{"compound": "elemental ruthenium", "space_group": "No. 194", "system": "In at an Ru lattice site, (0001)⟨11-20⟩ edge dislocation,, Burgers vector 1/3⟨11-20⟩, line along ⟨1-100⟩, glide plane (0001), one defect per 9.3 Å of line", "method": "GGA-PBEsol", "bulk value of the shortest In bond length [Å]": 2.71, "net charge on the indium atom from Löwdin population analysis, in the bulk [e]": -0.66}
{"compound": "hydroxylated (101) face of α-cristobalite SiO2 with 4.9 OH nm⁻² present as single silanols", "system": "band of the antisymmetric C-H stretch of CH3 bonded to N (the higher in wavenumber of 2 such; one mode per cell) at the reacting site after the step O-Hf(C5H5)(NMe2)2* → O-HfH(C5H5)(NMe2)* + MeN=CH2 (earlier: HfCp(NMe2)3 binds at O-H and loses NMe2 as HNMe2), 1.6 nm² cell", "method": "GGA-PBEsol", "remark": "not checked against measurements; the product may have lower forms", "out-of-plane IR intensity per cell [km/mol]": 6.8}